Relaxed structures from a DFT study of In on Si's site at the Si core of the basal 90° Shockley partial in SiC (P63mc)

They can include metastable forms and reference structures, such as a clean host or a free molecule. Learned potentials proposed many of the starting structures, and made any amorphous part.

The defect in the dipole's cell (C448InSi447, charge -1), relaxed in r2SCAN:
896
Lattice="19.5527 -20.1928 -1.5565 17.7566 20.1928 1.5522 0 0 12.3107" pbc="T T T"
Si 8.976 -2.386 -0.185
C 8.891 -5.502 -0.064
C 17.584 -17.965 -0.017
Si 19.372 -17.342 -0.012
C 19.457 -15.449 -0.012
Si 15.937 -14.798 -0.015
Si 21.244 -14.824 -0.013
C 15.97 -12.905 -0.014
C 21.285 -12.921 -0.014
Si 14.204 -12.277 -0.016
Si 19.512 -12.288 -0.013
Si 24.853 -12.31 -0.019
C 14.205 -10.401 -0.015
C 19.521 -10.396 -0.012
C 24.866 -10.4 -0.013
Si 12.429 -9.79 -0.017
Si 17.743 -9.765 -0.012
Si 23.083 -9.757 -0.011
Si 28.434 -9.763 -0.015
C 12.413 -7.915 -0.02
C 17.721 -7.872 -0.01
C 23.074 -7.849 -0.008
C 28.445 -7.838 -0.007
Si 8.884 -7.352 -0.037
Si 14.172 -7.282 -0.013
Si 19.491 -7.24 -0.009
Si 24.857 -7.203 -0.006
Si 30.237 -7.209 -0.014
C 14.13 -5.405 -0.009
C 19.436 -5.35 -0.006
C 24.826 -5.299 0.002
C 30.267 -5.298 -0.015
Si 10.645 -4.886 -0.02
Si 5.41 -4.811 -0.022
Si 15.875 -4.748 -0.006
Si 21.203 -4.704 -0.006
Si 32.087 -4.694 -0.009
Si 26.62 -4.646 0.048
C 10.654 -3.055 -0.009
C 5.494 -2.925 -0.02
C 15.773 -2.856 0.002
C 21.083 -2.809 -0.008
C 32.176 -2.793 -0.015
Si 13.989 -2.254 0.004
Si 3.793 -2.237 0.009
Si 19.265 -2.196 -0.003
Si 24.651 -2.107 0.022
Si 30.387 -2.114 -0.023
C 13.783 -0.366 0.028
C 19.046 -0.311 -0.001
C 24.187 -0.252 -0.014
C 36.018 -0.304 -0.01
C 26.558 -2.748 0.126
C 4.059 -0.345 0.069
Si 5.935 0.244 0.121
Si 11.991 0.229 0.071
Si 27.138 0.517 0.415
Si 9.406 0.205 1.201
C 8.074 -3.027 1.362
Si 25.048 0.542 1.434
C 8.968 2.095 1.413
C 20.237 -17.98 1.53
C 22.122 -15.466 1.528
C 16.807 -15.432 1.523
Si 23.921 -14.851 1.521
Si 18.584 -14.809 1.524
C 13.325 -12.882 1.524
C 18.624 -12.912 1.525
C 23.954 -12.94 1.521
Si 16.856 -12.282 1.524
Si 22.179 -12.296 1.525
C 11.549 -10.409 1.523
C 16.86 -10.398 1.525
C 22.191 -10.396 1.527
C 27.541 -10.412 1.524
Si 9.774 -9.804 1.52
Si 15.084 -9.777 1.525
Si 20.409 -9.762 1.528
Si 25.761 -9.756 1.527
C 9.766 -7.939 1.509
C 15.064 -7.893 1.524
C 20.391 -7.862 1.53
C 25.763 -7.838 1.532
Si 11.531 -7.324 1.524
Si 16.825 -7.256 1.528
Si 22.167 -7.225 1.531
Si 27.554 -7.197 1.541
C 6.258 -5.454 1.514
C 11.51 -5.462 1.528
C 16.773 -5.37 1.532
C 22.117 -5.332 1.534
Si 8.031 -4.876 1.456
Si 13.243 -4.786 1.529
Si 18.527 -4.725 1.533
Si 23.892 -4.675 1.536
Si 29.39 -4.663 1.538
C 2.894 -2.87 1.54
C 13.168 -2.896 1.542
C 18.411 -2.832 1.537
C 23.767 -2.784 1.54
C 29.463 -2.769 1.54
Si 6.375 -2.357 1.525
Si 11.397 -2.31 1.526
Si 16.61 -2.216 1.543
Si 21.933 -2.172 1.538
Si 33.126 -2.174 1.527
C 1.352 -0.317 1.547
C 21.661 -0.292 1.542
C 33.383 -0.284 1.504
Si 19.877 0.329 1.547
Si 35.173 0.335 1.525
Si 29.936 0.386 1.519
C 3.356 2.194 1.549
C 19.714 2.223 1.545
C 30.08 2.284 1.548
Si 5.183 2.797 1.543
Si 10.752 2.757 1.515
Si 16.151 2.822 1.547
Si 21.46 2.869 1.542
Si 31.855 2.889 1.536
C 5.25 4.697 1.535
C 10.687 4.659 1.531
C 16.065 4.713 1.543
C 21.388 4.754 1.545
C 31.92 4.778 1.537
Si 7.057 5.308 1.508
Si 12.469 5.315 1.54
Si 17.836 5.356 1.543
Si 23.141 5.408 1.548
Si 28.421 5.455 1.54
C 7.078 7.228 1.527
C 12.444 7.225 1.541
C 17.796 7.251 1.543
C 23.114 7.288 1.545
C 28.423 7.324 1.538
Si 10.655 7.853 1.539
Si 16.012 7.87 1.543
Si 21.339 7.889 1.543
Si 26.649 7.92 1.544
C 10.659 9.769 1.543
C 16.007 9.764 1.544
C 21.327 9.768 1.541
C 26.644 9.782 1.536
Si 14.23 10.401 1.545
Si 19.557 10.397 1.543
Si 24.867 10.386 1.538
C 14.254 12.306 1.548
C 19.573 12.288 1.544
C 24.866 12.254 1.534
Si 16.042 12.929 1.547
Si 21.348 12.9 1.541
C 16.1 14.822 1.549
C 21.391 14.782 1.542
Si 17.894 15.45 1.549
C 27.564 -5.289 1.557
Si 27.665 -2.108 1.611
C 11.155 -0.421 1.592
C 16.387 -0.33 1.56
Si 3.156 0.303 1.565
Si 14.568 0.285 1.584
C 14.379 2.178 1.551
C 24.894 2.399 1.555
Si 26.654 2.987 1.587
C 26.659 4.849 1.567
C 18.011 17.346 1.554
Si 16.261 17.994 1.55
C 28.168 -0.253 1.742
C 6.748 -0.522 1.757
C 8.279 -0.527 2.471
Si 8.81 -2.357 2.905
Si 8.884 -7.339 3.044
C 8.879 -5.478 3.019
Si 10.619 -4.831 3.049
Si 24.672 -2.118 3.047
C 24.363 -0.238 3.012
C 30.827 -0.249 3.013
Si 32.572 0.358 3.048
Si 7.942 2.719 2.971
C 7.955 4.641 3.026
C 17.581 -17.964 3.061
Si 19.369 -17.341 3.066
C 19.455 -15.448 3.064
Si 15.948 -14.783 3.063
Si 21.242 -14.823 3.064
C 15.977 -12.897 3.064
C 21.283 -12.921 3.064
Si 14.207 -12.278 3.065
Si 19.511 -12.288 3.065
Si 24.855 -12.312 3.059
C 14.207 -10.403 3.064
C 19.52 -10.396 3.066
C 24.867 -10.402 3.065
Si 12.432 -9.794 3.061
Si 17.742 -9.767 3.066
Si 23.085 -9.757 3.066
Si 28.435 -9.764 3.067
C 12.419 -7.925 3.057
C 17.72 -7.874 3.067
C 23.076 -7.847 3.069
C 28.447 -7.841 3.078
Si 14.174 -7.283 3.062
Si 19.489 -7.241 3.069
Si 24.86 -7.201 3.07
Si 30.238 -7.209 3.079
C 14.134 -5.406 3.064
C 19.433 -5.352 3.073
C 24.831 -5.293 3.072
C 30.268 -5.294 3.09
Si 5.411 -4.817 3.064
Si 15.875 -4.746 3.071
Si 21.199 -4.707 3.073
Si 32.092 -4.698 3.076
Si 26.624 -4.625 3.078
C 5.499 -2.939 3.072
C 10.576 -2.936 3.056
C 15.77 -2.852 3.08
C 21.074 -2.816 3.076
C 32.191 -2.804 3.079
C 26.568 -2.695 3.079
Si 3.788 -2.247 3.079
Si 13.98 -2.247 3.086
Si 19.261 -2.198 3.078
Si 30.417 -2.111 3.073
C 13.697 -0.366 3.141
C 3.977 -0.349 3.108
C 19.033 -0.314 3.08
C 36.02 -0.303 3.071
Si 5.768 0.241 3.145
Si 0.513 0.321 3.091
Si 17.24 0.311 3.09
Si 22.53 0.36 3.055
C 6.07 2.131 3.066
C 11.661 2.12 3.087
C 17.064 2.205 3.084
C 22.341 2.25 3.083
C 32.713 2.255 3.07
C 27.524 2.376 3.135
Si 2.49 2.831 3.091
Si 13.452 2.782 3.091
Si 18.819 2.845 3.081
Si 24.058 2.938 3.1
Si 34.486 2.869 3.072
Si 29.274 2.995 3.082
C 13.376 4.68 3.081
C 18.736 4.732 3.082
C 24.021 4.81 3.098
C 29.297 4.851 3.075
Si 9.759 5.279 3.065
Si 15.156 5.335 3.083
Si 20.496 5.376 3.082
Si 25.778 5.448 3.098
Si 31.067 5.433 3.076
C 9.758 7.206 3.076
C 15.121 7.238 3.082
C 20.459 7.265 3.082
C 25.766 7.317 3.085
Si 7.978 7.862 3.07
Si 13.333 7.86 3.082
Si 18.682 7.879 3.082
Si 23.991 7.907 3.082
Si 29.308 7.918 3.077
C 13.333 9.765 3.084
C 18.671 9.766 3.082
C 23.982 9.774 3.078
Si 11.554 10.417 3.083
Si 16.899 10.399 3.083
Si 22.211 10.392 3.08
C 11.572 12.338 3.088
C 16.92 12.297 3.085
C 22.217 12.273 3.079
Si 13.369 12.949 3.086
Si 18.701 12.919 3.084
Si 23.991 12.87 3.072
C 13.418 14.847 3.088
C 18.757 14.808 3.086
Si 20.541 15.428 3.084
Si 15.226 15.466 3.088
C 15.338 17.363 3.089
Si 18.916 17.98 3.093
Si 11.82 0.22 3.187
Si 27.874 0.559 3.434
Si 8.341 0.214 4.293
C 8.06 -3.006 4.495
Si 29.98 0.536 4.475
C 8.796 2.081 4.503
C 20.235 -17.978 4.605
Si 22.039 -17.359 4.609
C 22.121 -15.464 4.602
C 16.807 -15.433 4.602
Si 18.584 -14.81 4.604
Si 23.92 -14.849 4.596
C 13.323 -12.887 4.603
C 18.624 -12.912 4.604
C 23.954 -12.939 4.597
Si 16.856 -12.282 4.604
Si 22.178 -12.295 4.602
C 11.55 -10.407 4.599
C 16.86 -10.397 4.605
C 22.191 -10.395 4.605
C 27.539 -10.413 4.601
Si 9.773 -9.806 4.595
Si 15.084 -9.774 4.602
Si 20.409 -9.761 4.605
Si 25.761 -9.755 4.604
C 9.766 -7.942 4.582
C 15.063 -7.89 4.603
C 20.393 -7.86 4.607
C 25.762 -7.833 4.61
Si 11.529 -7.322 4.588
Si 16.824 -7.256 4.606
Si 22.17 -7.222 4.609
Si 27.548 -7.181 4.614
C 6.259 -5.46 4.596
C 11.508 -5.457 4.581
C 16.771 -5.37 4.61
C 22.124 -5.326 4.611
C 27.538 -5.252 4.626
Si 8.022 -4.867 4.555
Si 13.249 -4.798 4.604
Si 18.526 -4.725 4.612
Si 23.904 -4.669 4.61
Si 29.342 -4.603 4.614
C 2.896 -2.865 4.62
C 13.182 -2.917 4.614
C 18.409 -2.833 4.617
C 23.803 -2.768 4.604
C 29.341 -2.628 4.609
Si 11.416 -2.364 4.626
Si 6.379 -2.298 4.608
Si 16.61 -2.216 4.62
Si 21.947 -2.171 4.608
Si 33.139 -2.174 4.607
C 1.368 -0.317 4.639
C 16.399 -0.331 4.628
C 21.679 -0.292 4.59
C 33.388 -0.284 4.594
Si 14.593 0.287 4.643
Si 19.884 0.328 4.608
Si 35.174 0.336 4.61
Si 25.092 0.39 4.59
C 3.371 2.189 4.633
C 14.395 2.18 4.625
C 19.712 2.222 4.619
C 24.947 2.292 4.625
C 30.141 2.392 4.612
Si 10.683 2.684 4.599
Si 5.203 2.782 4.627
Si 16.158 2.825 4.623
Si 21.456 2.867 4.619
Si 31.891 2.934 4.612
C 10.654 4.619 4.611
C 5.257 4.687 4.615
C 16.069 4.714 4.621
C 21.387 4.754 4.62
C 26.655 4.843 4.636
C 31.941 4.809 4.614
Si 7.064 5.294 4.588
Si 12.452 5.295 4.617
Si 17.838 5.357 4.621
Si 23.135 5.422 4.625
Si 28.422 5.448 4.624
C 7.081 7.221 4.605
C 12.436 7.214 4.619
C 17.798 7.252 4.621
C 23.11 7.297 4.621
C 28.423 7.32 4.618
Si 10.653 7.853 4.615
Si 16.014 7.87 4.621
Si 21.337 7.893 4.62
Si 26.649 7.92 4.619
C 10.659 9.768 4.62
C 16.008 9.765 4.621
C 21.326 9.77 4.619
C 26.644 9.781 4.611
Si 14.231 10.403 4.622
Si 19.556 10.398 4.621
Si 24.868 10.388 4.615
C 14.254 12.309 4.624
C 19.572 12.288 4.622
C 24.867 12.259 4.61
Si 16.042 12.93 4.624
Si 21.347 12.899 4.619
C 16.101 14.823 4.625
C 21.391 14.78 4.621
Si 17.895 15.451 4.626
C 18.012 17.348 4.631
Si 16.262 17.994 4.628
Si 27.368 -2.058 4.667
C 6.596 -0.402 4.687
C 26.852 -0.229 4.743
Si 3.184 0.298 4.666
Si 26.661 2.98 4.659
C 11.025 -0.534 4.836
C 9.483 -0.554 5.513
Si 8.976 -2.386 5.97
C 17.584 -17.965 6.138
Si 19.371 -17.342 6.144
C 19.457 -15.449 6.143
Si 15.938 -14.797 6.14
Si 21.244 -14.824 6.143
C 15.971 -12.904 6.141
C 21.284 -12.921 6.142
Si 14.207 -12.273 6.14
Si 19.512 -12.288 6.142
Si 24.853 -12.31 6.136
C 14.206 -10.399 6.14
C 19.521 -10.396 6.144
C 24.866 -10.4 6.142
Si 12.429 -9.79 6.139
Si 17.743 -9.765 6.143
Si 23.084 -9.756 6.144
Si 28.434 -9.762 6.141
C 12.412 -7.915 6.135
C 17.721 -7.872 6.145
C 23.076 -7.847 6.147
C 28.445 -7.835 6.149
Si 8.884 -7.352 6.119
Si 14.172 -7.282 6.142
Si 19.491 -7.24 6.147
Si 24.858 -7.2 6.149
Si 30.238 -7.208 6.14
C 8.891 -5.502 6.091
C 14.13 -5.405 6.147
C 19.436 -5.35 6.15
C 30.267 -5.296 6.135
Si 10.645 -4.887 6.136
Si 5.41 -4.811 6.133
Si 32.087 -4.691 6.145
C 10.654 -3.055 6.146
C 5.494 -2.925 6.136
C 32.178 -2.789 6.136
Si 30.389 -2.104 6.129
C 24.231 -0.259 6.111
C 36.022 -0.304 6.146
C 30.715 -0.218 6.052
Si 22.488 0.351 6.137
Si 32.527 0.368 6.11
C 11.687 2.121 6.143
C 32.707 2.258 6.148
Si 7.953 2.723 6.09
C 7.958 4.644 6.126
Si 9.759 5.282 6.145
Si 7.978 7.862 6.148
C 24.828 -5.293 6.155
Si 15.875 -4.748 6.15
Si 21.203 -4.705 6.15
Si 26.618 -4.625 6.182
C 15.773 -2.857 6.158
C 21.084 -2.81 6.15
C 26.555 -2.706 6.229
Si 13.989 -2.254 6.16
Si 3.793 -2.237 6.165
Si 19.265 -2.197 6.154
Si 24.642 -2.116 6.17
C 13.782 -0.366 6.184
C 4.059 -0.345 6.226
C 19.048 -0.312 6.159
Si 11.99 0.229 6.227
Si 0.505 0.322 6.165
Si 17.238 0.311 6.17
C 6.101 2.14 6.183
C 17.063 2.204 6.165
C 22.339 2.249 6.152
C 27.502 2.372 6.203
Si 13.464 2.794 6.154
Si 18.822 2.842 6.161
Si 24.061 2.938 6.152
Si 29.261 2.948 6.165
Si 34.484 2.868 6.154
C 13.38 4.688 6.157
C 18.737 4.73 6.161
C 24.022 4.811 6.153
C 29.291 4.826 6.161
Si 15.159 5.338 6.158
Si 20.499 5.374 6.161
Si 31.061 5.424 6.155
Si 25.775 5.462 6.165
C 9.759 7.209 6.153
C 15.123 7.239 6.159
C 20.461 7.264 6.16
C 25.763 7.327 6.155
Si 13.334 7.859 6.157
Si 18.682 7.879 6.16
Si 23.99 7.91 6.158
Si 29.309 7.922 6.155
C 13.335 9.763 6.159
C 18.672 9.766 6.16
C 23.981 9.777 6.155
Si 11.557 10.412 6.16
Si 16.899 10.399 6.161
Si 22.21 10.393 6.157
C 11.578 12.327 6.165
C 16.92 12.297 6.163
C 22.217 12.273 6.157
Si 13.372 12.947 6.165
Si 18.701 12.919 6.161
Si 23.992 12.867 6.151
C 13.424 14.844 6.168
C 18.757 14.809 6.164
Si 20.542 15.431 6.162
Si 15.23 15.465 6.166
C 15.346 17.362 6.167
Si 18.918 17.98 6.174
Si 5.935 0.244 6.277
Si 27.167 0.545 6.448
Si 9.406 0.204 7.357
C 8.074 -3.027 7.517
Si 8.031 -4.876 7.612
C 28.24 -0.338 7.584
Si 29.945 0.378 7.624
Si 25.098 0.545 7.562
C 8.967 2.095 7.568
C 20.235 -17.98 7.686
C 22.121 -15.466 7.683
C 16.807 -15.432 7.678
Si 23.92 -14.851 7.677
Si 18.583 -14.809 7.68
C 13.331 -12.874 7.68
C 18.624 -12.912 7.68
C 23.954 -12.94 7.677
Si 16.856 -12.282 7.68
Si 22.179 -12.295 7.681
C 11.55 -10.407 7.679
C 16.86 -10.397 7.681
C 22.191 -10.395 7.683
C 27.54 -10.411 7.679
Si 9.773 -9.806 7.676
Si 15.084 -9.776 7.68
Si 20.409 -9.761 7.683
Si 25.761 -9.754 7.682
C 9.765 -7.94 7.665
C 15.064 -7.892 7.68
C 20.392 -7.862 7.686
C 25.763 -7.834 7.687
Si 11.53 -7.325 7.68
Si 16.825 -7.256 7.684
Si 22.169 -7.224 7.687
Si 27.551 -7.188 7.692
C 6.258 -5.454 7.67
C 11.51 -5.463 7.684
C 16.773 -5.371 7.688
C 22.12 -5.33 7.69
C 27.561 -5.272 7.702
Si 13.243 -4.787 7.685
Si 18.528 -4.725 7.689
Si 23.896 -4.673 7.693
Si 29.396 -4.667 7.694
C 2.893 -2.87 7.696
C 13.168 -2.896 7.698
C 18.411 -2.832 7.693
C 23.777 -2.78 7.696
C 29.479 -2.788 7.691
Si 6.375 -2.357 7.681
Si 11.397 -2.311 7.681
Si 16.61 -2.216 7.699
Si 21.942 -2.172 7.693
Si 33.123 -2.173 7.682
Si 27.684 -2.109 7.704
C 11.155 -0.421 7.748
C 1.351 -0.317 7.705
C 16.387 -0.331 7.716
C 21.688 -0.291 7.692
C 33.378 -0.281 7.651
Si 3.155 0.303 7.722
Si 14.568 0.285 7.74
Si 19.892 0.329 7.7
Si 35.169 0.335 7.677
C 3.356 2.194 7.705
C 14.379 2.178 7.706
C 19.721 2.222 7.699
C 30.078 2.283 7.697
C 24.907 2.397 7.7
Si 5.183 2.797 7.699
Si 10.752 2.757 7.671
Si 16.151 2.822 7.702
Si 21.468 2.866 7.697
Si 31.852 2.889 7.691
Si 26.654 3.034 7.734
C 5.25 4.697 7.69
C 10.687 4.659 7.687
C 16.065 4.713 7.699
C 21.393 4.752 7.699
C 31.922 4.78 7.692
C 26.651 4.888 7.7
Si 7.057 5.308 7.664
Si 12.469 5.315 7.696
Si 17.836 5.356 7.699
Si 23.147 5.406 7.704
Si 28.424 5.465 7.697
C 7.078 7.228 7.683
C 12.444 7.225 7.697
C 17.797 7.251 7.698
C 23.117 7.287 7.699
C 28.426 7.332 7.693
Si 10.655 7.853 7.694
Si 16.013 7.87 7.699
Si 21.341 7.889 7.698
Si 26.649 7.919 7.697
C 10.659 9.77 7.698
C 16.007 9.764 7.7
C 21.328 9.768 7.697
C 26.643 9.782 7.69
Si 14.23 10.401 7.7
Si 19.558 10.397 7.698
Si 24.867 10.386 7.693
C 14.254 12.307 7.703
C 19.573 12.288 7.7
C 24.866 12.254 7.689
Si 16.042 12.929 7.702
Si 21.348 12.9 7.697
C 16.1 14.822 7.705
C 21.391 14.782 7.698
Si 17.895 15.45 7.704
C 18.012 17.346 7.71
Si 16.262 17.994 7.706
C 6.748 -0.522 7.913
C 8.279 -0.527 8.627
Si 8.81 -2.357 9.061
Si 7.942 2.719 9.127
C 17.577 -17.965 9.216
Si 19.366 -17.342 9.221
C 19.454 -15.448 9.22
Si 15.949 -14.782 9.219
Si 21.241 -14.823 9.22
C 15.979 -12.896 9.22
C 21.283 -12.921 9.219
Si 14.209 -12.277 9.221
Si 19.511 -12.288 9.22
Si 24.855 -12.312 9.214
C 14.208 -10.402 9.221
C 19.521 -10.396 9.222
C 24.867 -10.401 9.22
Si 12.432 -9.794 9.217
Si 17.742 -9.767 9.221
Si 23.085 -9.755 9.222
Si 28.434 -9.761 9.221
C 12.419 -7.925 9.213
C 17.72 -7.873 9.223
C 23.078 -7.845 9.225
C 28.444 -7.836 9.231
Si 8.883 -7.339 9.199
Si 14.174 -7.284 9.218
Si 19.49 -7.24 9.224
Si 24.862 -7.197 9.226
Si 30.238 -7.21 9.235
C 8.88 -5.478 9.174
C 14.134 -5.406 9.22
C 19.436 -5.351 9.228
C 24.835 -5.288 9.228
C 30.268 -5.301 9.247
Si 5.411 -4.817 9.219
Si 10.619 -4.831 9.204
Si 15.875 -4.746 9.227
Si 21.202 -4.705 9.229
Si 32.091 -4.699 9.232
Si 26.629 -4.614 9.232
C 5.499 -2.939 9.227
C 10.576 -2.936 9.211
C 15.77 -2.853 9.235
C 21.081 -2.814 9.231
C 32.189 -2.806 9.235
C 26.585 -2.68 9.223
Si 3.788 -2.247 9.235
Si 13.98 -2.248 9.242
Si 19.265 -2.198 9.233
Si 24.693 -2.111 9.205
Si 30.41 -2.114 9.229
C 19.041 -0.314 9.231
C 30.817 -0.253 9.152
C 36.01 -0.303 9.228
C 24.407 -0.231 9.166
Si 0.508 0.321 9.247
Si 17.244 0.311 9.243
Si 22.556 0.362 9.211
Si 32.556 0.357 9.198
C 6.07 2.131 9.222
C 11.661 2.12 9.242
C 17.066 2.205 9.238
C 22.35 2.25 9.237
C 32.71 2.254 9.224
Si 2.488 2.83 9.246
Si 13.452 2.782 9.246
Si 18.823 2.844 9.235
Si 34.482 2.869 9.227
Si 29.265 3.009 9.237
C 7.955 4.641 9.181
C 13.376 4.681 9.237
C 18.738 4.732 9.236
C 29.312 4.87 9.23
Si 9.759 5.279 9.221
Si 15.156 5.335 9.238
Si 20.499 5.375 9.237
Si 31.073 5.443 9.232
C 9.758 7.207 9.231
C 15.121 7.238 9.238
C 20.461 7.265 9.236
C 25.767 7.321 9.242
Si 7.978 7.863 9.225
Si 13.333 7.86 9.238
Si 18.683 7.879 9.237
Si 23.993 7.907 9.238
Si 29.311 7.92 9.234
C 13.333 9.765 9.239
C 18.672 9.766 9.237
C 23.982 9.775 9.233
Si 11.554 10.418 9.238
Si 16.899 10.399 9.238
Si 22.211 10.393 9.235
C 11.571 12.339 9.242
C 16.92 12.297 9.24
C 22.217 12.273 9.235
Si 18.701 12.919 9.239
Si 23.991 12.87 9.228
Si 13.368 12.95 9.241
C 13.416 14.848 9.242
C 18.757 14.808 9.242
Si 20.541 15.428 9.239
Si 15.225 15.467 9.243
C 15.336 17.364 9.243
Si 18.915 17.98 9.249
C 13.697 -0.366 9.296
C 3.977 -0.349 9.264
Si 5.768 0.241 9.301
Si 11.82 0.22 9.343
C 27.502 2.556 9.266
Si 24.072 2.928 9.256
C 24.028 4.805 9.253
Si 25.782 5.453 9.255
In 27.793 0.466 9.536
Si 8.341 0.214 10.448
C 9.767 -7.942 10.738
Si 11.529 -7.322 10.743
C 11.508 -5.457 10.737
Si 8.022 -4.867 10.71
C 8.059 -3.006 10.651
C 21.684 -0.289 10.741
Si 30.002 0.517 10.676
C 8.796 2.081 10.658
Si 7.064 5.294 10.743
C 20.233 -17.978 10.759
Si 22.038 -17.359 10.764
C 22.12 -15.464 10.757
C 16.806 -15.435 10.758
Si 18.583 -14.81 10.76
Si 23.919 -14.849 10.751
C 13.321 -12.89 10.758
C 18.624 -12.913 10.76
C 23.954 -12.939 10.752
Si 16.857 -12.282 10.76
Si 22.178 -12.295 10.757
C 11.55 -10.408 10.756
C 16.861 -10.397 10.761
C 22.191 -10.395 10.76
C 27.539 -10.413 10.756
Si 9.774 -9.807 10.751
Si 15.085 -9.774 10.759
Si 20.41 -9.76 10.761
Si 25.761 -9.754 10.759
C 15.063 -7.89 10.759
C 20.394 -7.859 10.763
C 25.762 -7.834 10.765
Si 16.825 -7.255 10.762
Si 22.172 -7.221 10.764
Si 27.547 -7.18 10.77
C 6.259 -5.461 10.751
C 16.772 -5.37 10.765
C 22.128 -5.324 10.767
C 27.537 -5.252 10.785
Si 13.249 -4.798 10.759
Si 18.527 -4.725 10.767
Si 23.909 -4.665 10.767
Si 29.344 -4.606 10.772
C 2.895 -2.865 10.775
C 13.182 -2.917 10.769
C 18.41 -2.833 10.771
C 23.815 -2.761 10.761
C 29.341 -2.642 10.774
Si 11.416 -2.364 10.781
Si 6.379 -2.298 10.763
Si 16.611 -2.216 10.774
Si 21.955 -2.168 10.764
Si 33.132 -2.176 10.763
C 6.596 -0.402 10.842
C 1.366 -0.317 10.794
C 16.401 -0.331 10.78
C 33.366 -0.285 10.755
Si 3.183 0.298 10.821
Si 14.593 0.287 10.797
Si 19.887 0.329 10.76
Si 35.161 0.336 10.767
Si 25.09 0.374 10.796
C 3.37 2.189 10.788
C 14.395 2.18 10.779
C 19.714 2.222 10.773
C 24.945 2.285 10.792
C 30.142 2.391 10.768
Si 10.683 2.684 10.754
Si 5.203 2.782 10.782
Si 16.159 2.825 10.777
Si 21.459 2.867 10.773
Si 31.885 2.933 10.766
Si 26.657 2.992 10.813
C 10.654 4.619 10.766
C 5.257 4.687 10.77
C 16.07 4.714 10.775
C 21.389 4.755 10.775
C 31.945 4.811 10.769
C 26.65 4.859 10.812
Si 12.452 5.295 10.772
Si 17.839 5.357 10.775
Si 23.14 5.419 10.779
Si 28.422 5.448 10.779
C 7.081 7.221 10.76
C 12.436 7.214 10.774
C 17.798 7.252 10.776
C 23.112 7.295 10.777
C 28.425 7.321 10.774
Si 10.653 7.854 10.771
Si 16.014 7.87 10.776
Si 21.339 7.892 10.776
Si 26.65 7.916 10.779
C 10.659 9.77 10.775
C 16.007 9.765 10.777
C 21.326 9.77 10.774
C 26.643 9.779 10.769
Si 14.23 10.404 10.777
Si 19.557 10.397 10.776
Si 24.869 10.387 10.77
C 14.254 12.309 10.779
C 19.572 12.287 10.777
C 24.867 12.258 10.766
Si 16.042 12.93 10.779
Si 21.347 12.899 10.775
C 16.099 14.824 10.781
C 21.39 14.78 10.776
Si 17.894 15.451 10.781
C 18.01 17.349 10.787
Si 16.258 17.994 10.784
Si 27.351 -2.092 10.868
C 11.025 -0.534 10.992
C 26.738 -0.367 11.149
C 9.483 -0.554 11.668
Si 7.953 2.723 12.246
C 30.701 -0.232 12.263
Si 0.503 0.322 12.32
Si 17.236 0.311 12.322
Si 22.462 0.356 12.303
Si 32.515 0.363 12.285
C 6.101 2.14 12.338
C 11.688 2.121 12.297
C 17.063 2.204 12.319
C 22.331 2.253 12.311
C 32.703 2.254 12.306
Si 13.464 2.794 12.309
Si 18.821 2.842 12.315
Si 24.057 2.937 12.309
Si 29.256 2.934 12.316
Si 34.48 2.866 12.309
C 7.958 4.644 12.281
C 13.381 4.687 12.312
C 18.737 4.73 12.315
C 24.02 4.81 12.313
C 29.288 4.816 12.317
Si 9.759 5.282 12.3
Si 15.159 5.338 12.313
Si 20.498 5.374 12.315
Si 31.059 5.419 12.308
Si 25.776 5.454 12.335
C 9.759 7.209 12.308
C 15.123 7.239 12.314
C 20.461 7.264 12.315
C 25.764 7.322 12.323
Si 7.978 7.862 12.303
Si 13.334 7.858 12.312
Si 18.682 7.879 12.315
Si 23.991 7.908 12.316
Si 29.309 7.919 12.31
C 13.335 9.762 12.314
C 18.671 9.766 12.315
C 23.982 9.775 12.311
Si 11.557 10.412 12.316
Si 16.898 10.399 12.316
Si 22.21 10.392 12.313
C 11.578 12.325 12.321
C 16.92 12.297 12.318
C 22.217 12.272 12.312
Si 13.371 12.946 12.321
Si 18.7 12.919 12.317
Si 23.992 12.867 12.307
C 13.423 14.843 12.324
C 18.756 14.809 12.319
Si 20.541 15.431 12.318
Si 15.228 15.465 12.321
C 15.342 17.362 12.323
Si 18.917 17.98 12.329
C 27.498 2.337 12.368
